First-principles data

[DFT (PBEsol)] a-SiO2 surface at a coverage of 4.1 OH/nm², band of the bend of OH bonded to Si (mixed with the motion of the slab's own bonds; the 3rd highest in wavenumber of 3 such; one mode per cell) at the reacting site before the step O-H* + Hf(NEtMe)4 → O-Hf(NEtMe)3* + HNEtMe, 1.5 nm² surface cell (remark: not checked against measurements; one small patch, and a learned potential made the glass; less sure, as it couples to atoms that were held; rough, from few k-points): sum of the two in-plane components of the infrared intensity per cell = 360 km/mol